Formula	Space group	System	Functional	Calculated band-gap energy [eV]
Sc6AsS5	C2/m	(010) surface, 11.0 Å film	r²SCAN+rVV10	0.00
Mg3Y3PdCu2	P-62m	(10-10) surface, 12.8 Å film	DFT (PBEsol)	0.00
Ba₂PdSn₆	P3̄m1	(101̄0) face, 5.9 Å thick film	HSE06 hybrid DFT	0.00
CO₃Ti₄	Pm3̄m	-	GW (G0W0@PBEsol)	0.00
PuMn2Si2	I4/mmm	(100) surface, 7.6 Å film	PBEsol+SOC	0.00
Sr2Ga3	Cmcm	(001) surface, 6.5 Å film	HSE06 hybrid DFT	0.00
CoZr₄	Ibam	(010) face, 12.6 Å thick film	DFT (PBEsol)	0.00
In10Sn4Bi	I4/m	-	vdW-DF3-opt2	0.00